DFT-r2SCAN predicts that CaGa2P2 (P6_3/mmc, #194) has a net magnetic moment μ of 0.00 μB/atom. HSE06+D3 predicts that NaRbTe (Pnma, #62) has a net magnetic moment μ of 0.00 μB/atom. DFT-r2SCAN gives ClNO3 (P2_1, #4) a principal EFG component Vzz at Cl of 60.51 10²¹ V/m², an asymmetry parameter of the electric field gradient at the chlorine site of 0.09, a pure quadrupole resonance frequency of ³⁵Cl of 59.84 MHz and a ³⁵Cl quadrupolar coupling constant CQ of 119.53 MHz. DFT-r2SCAN gives GaRe (P6_3/mmc, #194) a cell volume per atom of 15.4 Å3/atom.